First-principles data

formula	symmetry	theory	bulk modulus [GPa]
hexagonal ScWC2	No. 176	PBEsol	265